First-principles data

1. tetragonal AsBa2F2Mn2Sb (P4mm, no. 99): LDA TDDFT reflectance at 58.4 nm 5.0 %, TDDFT reflectance at 30.4 nm 0.30 %, inverse absorption coefficient α⁻¹ at 58.4 nm from time-dependent density functional theory 10.8 nm, inverse absorption coefficient α⁻¹ at 30.4 nm from time-dependent density functional theory 41.7 nm
2. monoclinic Ca2GaO6Sb (P2_1/c, no. 14): r2SCAN highest hole effective mass in any crystal direction 3.24 m_0, vertical energy spacing from the valence band edge to the next band below 0.00 eV, minimum energy separation to the next conduction band for states near the CBM 2.30 eV, smallest energy separation to the next band among states near the valence band maximum 0.00 eV, energy separation between the CBM and the opposite-spin conduction band edge 0.00 eV, splitting between the spin-up and spin-down valence band maxima 0.00 eV
3. tetragonal calcium mercury fluoride CaHg2F4 (I4/mmm, no. 139): DD-r2SCANH with spin-orbit coupling offset of the lowest direct gap above the band gap computed with DD-r²SCANH 0.64 eV
4. tetragonal potassium silver bromide KAgBr4 (I4/mcm, no. 140): r2SCAN+rVV10 formation energy -0.75 eV/atom
5. orthorhombic lithium niobium oxide Li3NbO4 (Pmn2_1, no. 31): HSE06 magnetic moment 0.00 μ_B/atom
6. cubic PdIn intermetallic (Pm-3m, no. 221), wavelength: 800, thickness: 10: PBEsol, for the best-conducting or the mean polarisation lowest plasmon energy (best-conducting or mean polarization) 11.21 eV
7. orthorhombic rubidium mercury scandium telluride RbHgScTe3 (Cmcm, no. 63): r2SCAN density 5.76 g/cm^3, E_coh 3.04 eV/atom
8. AlPSe4 (I222): r2SCAN+rVV10 with independent particles and HSE06's gap, where absorption reaches 1 per μm (remark: by direct transitions alone, 0.68 eV above the indirect gap) photon energy at α = 1 × 10⁴ cm⁻¹ 2.89 eV
9. YCuP2 (P21/m): r2SCAN magnetic moment 0.00 μ_B/atom
10. orthorhombic O5Te2Zn (Pbcn, no. 60): r2SCAN with independent particles and HSE06's gap, where absorption reaches 1 per μm (remark: 0.48 eV above the gap) photon energy at α = 1 × 10⁴ cm⁻¹ 3.82 eV
11. orthorhombic AsCl5 (Pmmn, no. 59): r2SCANh theoretical minimum direct band gap 2.62 eV, density 2.32 g/cm^3
12. orthorhombic potassium silver oxide KAgO (Ibam, no. 72): HSE06 theoretical energy gap 2.68 eV
13. NaLa3SnSe3 (Pm-3m): r2SCAN+rVV10 density 5.47 g/cm^3, ΔE vs. competing phases 17 meV per atom, E_coh 4.97 eV/atom, D(EF) 0.05 per eV per atom
14. monoclinic NaSbSe2 (C2/c, no. 15): r2SCAN highest hole effective mass in any crystal direction 0.84 m_0, vertical energy spacing from the valence band edge to the next band below 0.67 eV, minimum energy separation to the next conduction band for states near the CBM 0.00 eV, smallest energy separation to the next band among states near the valence band maximum 0.60 eV, max(me*, mh*) over all directions 4.70 m_0
15. orthorhombic sodium zinc sulfide Na2ZnS2 (Ibam, no. 72): perturbation theory for the dielectric response (r2SCAN) high-frequency dielectric constant ε∞ used in the polaron model 3.99
16. cubic Ho3In intermetallic (Pm-3m, no. 221): PBEsol, Reuss's bound at 300 K PBEsol-calculated K_Reuss at room temperature 53 GPa